Computed values

| Compound | Symmetry | Case | Theory | Work function φ [eV] |
|---|---|---|---|---|
| Sc6FeTe2 (scandium iron telluride) | P-62m | (0001) face, outermost layer Sc3Fe, subsurface Sc3Te2 | r²SCAN | 3.03 |
| Ho4NiGa12 | Im-3m | (100) surface, ending in Ga over Ho4Ga2 | r²SCAN | 3.45 |
| (1 1 0) Sc3SiSe2 surface | C2/c | outermost layer a half layer of Sc, subsurface Se | r²SCAN | 3.15 |
| Nd4MgIr intermetallic | F-43m | (1 0 0) face, outermost layer 2 Mg, subsurface Nd | r²SCAN | 3.25 |
| LaScCu2Si2 (lanthanum scandium copper silicide) | P-3m1 | (10-10) face, outermost layer a half layer of LaSc, subsurface CuSi | r²SCAN | 2.61 |
| (1 0 1) Sc2Mg2Ag2AuZn surface | P-4m2 | outermost layer a half layer of Ag, subsurface 2 Mg | r²SCAN | 3.55 |
| Ca3Au3In intermetallic | Pnma | (1 0 0) face, outermost layer Au, subsurface In | r²SCAN | 3.70 |
| NiPdGe (nickel palladium germanide) | P4/nmm | (1 0 0) face, outermost layer a half layer of NiPdGe, subsurface NiPdGe | r²SCAN | 4.63 |
| ScVPt2Sn2 intermetallic | Pmn21 | (0 1 0) face, outermost layer VPtSn, subsurface Pt | r²SCAN | 4.50 |
| (1 1 0) CrB-type NiB surface | - | outermost layer Ni, subsurface B | r²SCAN | 4.81 |
| (10-11) gamma2-Mn5Al8 surface | - | outermost layer Al, subsurface Mn2Al | r²SCAN | 4.32 |
| Hf2Ni3Si4 (hafnium nickel silicide) | Cmce | (0 1 0) face, outermost layer Ni, subsurface Si | r²SCAN | 4.47 |
| CaRhO3 (calcium rhodium oxide) | Cmcm | (0 0 1) face, outermost layer O, subsurface Rh | r²SCAN | 5.78 |
| C14 SrMg2 | P63/mmc | (10-11) surface, ending in 2 Mg over Mg | r²SCAN | 3.46 |
| (1 1 0) rock-salt HoSe surface | - | outermost layer HoSe, subsurface HoSe | r²SCAN | 2.94 |
| HoCo2Ge2 (holmium cobalt germanide) | I4/mmm | (0 0 1) face, outermost layer a half layer of Ho, subsurface Ge | r²SCAN | 2.96 |
| Sc4PdAgZn2 intermetallic | R-3m | (11-20) face, outermost layer Sc4PdAgZn2, subsurface Sc4PdAgZn2 | r²SCAN | 3.73 |
| Cu2IrO5 (copper iridium oxide) | C2/c | (2 0 -1) face, outermost layer O, subsurface O and Cu | r²SCAN | 5.92 |
| (1 1 0) cubic Laves phase ErAl2 surface | - | outermost layer Al, subsurface ErAl | r²SCAN | 4.39 |
| CaNi5Ge3 (calcium nickel germanide) | P4/mbm | (0 0 1) face, outermost layer Ge, subsurface 2 Ni | r²SCAN | 4.57 |
| BaIr2Cu intermetallic | R3m | (10-11) face, outermost layer a half layer of Cu, subsurface Ir | r²SCAN | 4.22 |
| TaFeB (tantalum iron boride) | P-62m | (10-10) face, outermost layer TaFeB, subsurface Fe | r²SCAN | 4.55 |
| YRh4Si2 (yttrium rhodium silicide) | Pnma | (0 0 1) face, outermost layer Rh, subsurface Si | r²SCAN | 4.31 |
| TiCrAl6 intermetallic | P4/mmm | (0 0 1) face, outermost layer CrAl, subsurface 2 Al | r²SCAN | 4.23 |
| MnFe3 intermetallic | P63/mmc | (10-11) face, outermost layer a half layer of Fe, subsurface 2 Fe | r²SCAN | 4.19 |
| (20-21) 2H-BaNiO3 surface | - | outermost layer a half layer of Ni, subsurface O | r2SCAN+U | 5.35 |
| (0 0 1) AgCuZnGeTe4 surface | I-4 | outermost layer a half layer of AgCu, subsurface 2 Te | r2SCAN+rVV10 | 4.50 |
| (0001) ordered LaPd2In0.5Ga0.5 surface | P-3m1 | outermost layer Pd, subsurface In | r²SCAN | 4.25 |
| Sc3SnB (scandium tin boride) | Pm-3m | (1 1 1) face, outermost layer B, subsurface Sc3Sn | r²SCAN | 4.85 |
| SrAlSi (strontium aluminum silicide) | P-6m2 | (10-10) face, outermost layer a half layer of Sr, subsurface Al | r²SCAN | 2.87 |
| Ta3W intermetallic | Cmmm | (1 1 0) face, outermost layer a half layer of TaW, subsurface 2 Ta | r²SCAN | 4.17 |
| WMoFeB2 (tungsten molybdenum iron boride) | Imm2 | (1 1 2) face, outermost layer B, subsurface Mo | r²SCAN | 4.86 |